First-principles data

Crystal, Space group, Theory, Remark, Polycrystalline shear modulus in the Voigt-Reuss-Hill approximation [GPa], Polycrystalline Young's modulus (Hill) [GPa], Second-order elastic constant C11 [GPa], Second-order elastic constant C12 [GPa], Second-order elastic constant C13 [GPa], Second-order elastic constant C33 [GPa]
Hg4SeTe3, "R3m, no. 160", PBE, doubtful, 11.83, 31.94, 54.61, 29.02, 22.75, 61.99